DFT results

formula, space group, case, theory, remark, result
hexagonal Bi2 O9 Si3, P6_3/m, "manganese replacing silicon (Mn_Si), 1 out of 6", r2SCAN, -, net spin moment of the cell 3 μB; largest spin moment on one atom 2.401 μB
tetragonal S2 Se1 Zn3, P-4m2, "bismuth replacing selenium (Bi_Se), 1 out of 8", r²SCAN+D3(BJ), doubtful, net spin moment of the cell 0.333 μB; largest spin moment on one atom 0.083 μB
tetragonal Fe1 Mn4 Ni15, P4/mmm, "cobalt replacing nickel (Co_Ni) (site 4 of 6), x_Co = 3.33%", PBEsol, "doubtful: differences from other cells or methods may come from unequal k-meshes, smearings or other settings", net spin moment of the cell 46.22 μB
LaScNiS3, P21/m, "neutral S vacancy (6-fold site), 24-atom cell", HSE06, doubtful, net spin moment of the cell 0.500 μB; largest spin moment on one atom 0.230 μB